Computed values

a Ge dangling bond (backed by two Si and one Ge) near the interface of SiO2 on relaxed Si0.5Ge0.5(001), 1.4 Å into the Si0.5Ge0.5 from interface 1, total charge 0, reaction: Ge-Cl + H2O → Ge-OH + HCl / r2SCAN+rVV10 + transition-state theory with a kT/h prefactor (remark: one path at one site in one model; an end point may not be fully relaxed; more than one step, with one saddle converged; not checked against measurements) / log10 of the zero-point-corrected forward rate per second (at 125 °C) 3.7 / log10 of the zero-point-corrected forward rate per second (at 400 °C) 7.7
monoclinic hafnium oxide, (Hᵢ + Ba_Hf) complex, net spin moment: 1 μB for charge 0, 0 μB for charge -1, metastable defect configuration for charge -1 / r2SCAN (remark: one charge is never the lowest (negative U); the host also self-traps holes; such energies were too low in their lab check) / vertical photoionization energy (hole release from charge 0) 2.17 eV
gallium zinc oxide (amorphous, 2 Ga per 1 Zn), O atom (bonded to 2 Ga and 1 Zn; 2.53 Å from the defect) at interstitial H (charge +1; as a hydroxyl; nearest metals Ga at 2.3 Å, Ga at 2.4 Å, Ga at 2.6 Å, Zn at 2.6 Å and Zn at 3.0 Å) / r2SCAN (remark: not checked against measurements; a learned potential made the glass; without the cell's charged background, about 0.2 eV higher per unit of positive charge; with the core hole its sign may differ) / initial-state O 1s binding-energy shift (relative to its element's mean in the defect-free film) 0.17 eV / initial-state O 1s binding-energy shift (relative to the same atom without the defect) 0.31 eV
antipolar orthorhombic (Pbca) ZrO2 with Y on 6.25% of the cation sites and W on 3.12% of the cation sites, stress-free, one quasi-random Zr29Y2WO64 cell / HSE06 on r2SCAN+rVV10 geometries (remark: not checked against measurements) / calculated band gap (counting any defect levels) 4.07 eV